Simulation summary

formula  space group  case  functional  result
InCs2F5  P4/mmm  Sr-on-Cs substitution, 1/8 substitution  PBEsol  ΔE_sub -0.3 eV
CuIr8  I4/mmm  -  HISS  density of electronic states g(E) within roughly 0.2 eV on either side of the Fermi level 0.713 states/eV per atom
CsNa2Bi  P-3m1  Se substituting for Bi, 1 in 8  HSE06  calculated energy separation between the highest filled and lowest empty states 0.000 eV
A15 Mo3Pt  Pm-3n  V substituting for Mo, 1 in 24  r²SCAN  density of electronic states g(E) within roughly 0.4 eV on either side of the Fermi level 0.970 states/eV per atom